crystal & space group & method & remark & result & experimental value \\
\hline
GaN & Cmc2$_1$ & DFT-PBEsol & - & G$_{Hill}$ 108.0 GPa; VRH Young's modulus 271.9 GPa; stiffness matrix element C11 345.3 GPa; stiffness matrix element C12 127.4 GPa; stiffness matrix element C13 91.42 GPa; stiffness matrix element C33 384.4 GPa & GaN (P63mc): shear modulus 118 GPa, Young's modulus 295 GPa (nanoindentation) \\
CaSb & P6$_3$/mmc & DFT-PBEsol & - & G$_{Hill}$ 19.82 GPa; VRH Young's modulus 51.18 GPa; stiffness matrix element C11 60.47 GPa; stiffness matrix element C12 36.81 GPa; stiffness matrix element C13 20.07 GPa; stiffness matrix element C33 93.46 GPa & - \\
Sr$_2$CdIn$_3$ & Cm & PET-OMat-S (machine-learned potential) & - & G$_{Hill}$ 18.68 GPa; VRH Young's modulus 47.16 GPa; ν$_H$ 0.263; polycrystalline longitudinal sound velocity 3.175 km s⁻¹; v$_t$ (polycrystal) 1.801 km s⁻¹; Debye temperature derived from elastic moduli 191.1 K & - \\
Rh4As4SeS3 & R3 & PET-OMAD-S+D3(BJ) (machine-learned potential) & - & G$_{Hill}$ 84.94 GPa; VRH Young's modulus 215.9 GPa; maximum zone-centre vibrational frequency of the computational cell 369.5 cm^-1; ΔE$_{mix}$ vs. P213 RhAsS and P213 RhAsSe 8.522 meV/atom; ν$_H$ 0.271; polycrystalline longitudinal sound velocity 5.907 km s⁻¹ & - \\
LiSrP & Cmcm & PET-OMAD-S (machine-learned potential) & - & G$_{Hill}$ 35.28 GPa; VRH Young's modulus 83.78 GPa; maximum zone-centre vibrational frequency of the computational cell 415.5 cm^-1; ν$_H$ 0.188; polycrystalline longitudinal sound velocity 5.330 km s⁻¹; v$_t$ (polycrystal) 3.305 km s⁻¹ & - \\
NbMo$_5$W$_2$ & P-4m2 & PET-OMat-S (machine-learned potential) & - & G$_{Hill}$ 92.38 GPa; VRH Young's modulus 244.9 GPa; maximum zone-centre vibrational frequency of the computational cell 296.3 cm^-1; ΔE$_{mix}$ vs. Pm-3n Nb$_3$W and Pm-3n Mo$_3$W -6.880 meV/atom; ν$_H$ 0.326; polycrystalline longitudinal sound velocity 5.486 km s⁻¹ & - \\
Ti$_6$Al$_2$C & P4/mmm & PET-MAD-S 1.6 (machine-learned potential) & - & G$_{Hill}$ 69.52 GPa; VRH Young's modulus 176.2 GPa; stiffness matrix element C11 228.2 GPa; stiffness matrix element C12 87.75 GPa; stiffness matrix element C13 89.63 GPa; stiffness matrix element C33 161.1 GPa & - \\
Ga$_2$SnPbSe$_2$ & R3m & rVV10 & doubtful: the cells may differ in a second way, such as a distortion that only some of them made, so their differences needn't come from the stated change & G$_{Hill}$ 13.73 GPa; VRH Young's modulus 36.21 GPa & - \\
Zr$_3$Bi$_2$ & R-3m & PET-OMat-S (machine-learned potential) & - & G$_{Hill}$ 30.10 GPa; VRH Young's modulus 79.63 GPa; stiffness matrix element C11 116.0 GPa; stiffness matrix element C12 57.93 GPa; stiffness matrix element C13 54.46 GPa; stiffness matrix element C33 109.2 GPa & - \\
Nb$_4$InC$_2$O & P-6m2 & SevenNet-l3i5 (machine-learned potential) & - & G$_{Hill}$ 65.04 GPa; VRH Young's modulus 175.7 GPa; stiffness matrix element C11 293.6 GPa; stiffness matrix element C12 143.3 GPa; stiffness matrix element C13 146.4 GPa; stiffness matrix element C33 302.7 GPa & - \\
Fr$_3$Cs$_3$H$_2$Br$_4$ & C2/m & DFT-PBEsol & - & G$_{Hill}$ 5.40 GPa; VRH Young's modulus 13.80 GPa; ν$_H$ 0.279; polycrystalline longitudinal sound velocity 1.974 km s⁻¹; v$_t$ (polycrystal) 1.093 km s⁻¹ & - \\
CoNi7 & Fm-3m & DFT-HSE06 & doubtful & G$_{Hill}$ 88.52 GPa; VRH Young's modulus 215.9 GPa; stiffness matrix element C11 161.3 GPa; stiffness matrix element C12 112.0 GPa; stiffness matrix element C44 192.5 GPa; ν$_H$ 0.220 & - \\